Formula & System & Functional & Remark & Enthalpy at 298 K relative to the separated reactants [kJ/mol] \\
\hline
the reactant complex of the gas-phase abstraction Ru(acac)2(CO)2 + CH3 → Ru(CH3C(O)CHC(CH2)O)(acac)(CO)2 + CH4 & doublet; acac: acetylacetonate & PBE0-D3(BJ)//ωB97X-D3(BJ) & not checked against measurements & -8.2 \\
post-reaction complex of the ligand exchange Al(C2H5)2(CH3) + Zn(C2H5)2 → Al(C2H5)3 + Zn(C2H5)(CH3) in the gas phase & singlet & ωB97M-V//ωB97X-D3(BJ) & not checked against measurements & -50.2 \\